Calculated properties

* amorphous SiO2 with 4.1×10¹⁴ OH/cm², reaction C2F3O2* + H2 → CF3COOH + H* at a full inhibitor layer of CF3COOH (bound by CF3COOH + OH* → C2O2F3* + H2O; 3.4 per nm²), 1.45 nm² supercell, gas pressure 10 Pa: transition-state theory on optB88-vdW//r2SCAN+rVV10 (remark: r2SCAN+rVV10 missed its lab check on layers' densities and losses; one patch of a glass that a learned potential made; the loss may only thin the layer; the slab has a lower form) log10 of net reaction events per site per second at 150 °C, disregarding competing reactions -20.4, log10 of net reaction events per site per second at 250 °C, disregarding competing reactions -16.1, log10 of net reaction events per site per second at 350 °C, disregarding competing reactions -13.3, log10 of net reaction events per site per second at 450 °C, disregarding competing reactions -11.2